First-principles data

With HSE06 on r2SCAN+rVV10 geometries, we obtain for vacancy-compensated Y-doped HfO2 in the antipolar Pbca structure, 6.25% Y on cation sites, 1.56% V_O on O sites (polar-phase (001) in-plane lattice, ε_∥ = -1%, this phase in its lowest-energy epitaxial orientation, single quasirandom Hf30Y2O63 supercell) (remark: not checked against measurements) a calculated bandgap energy (counting any defect levels) of 5.53 eV.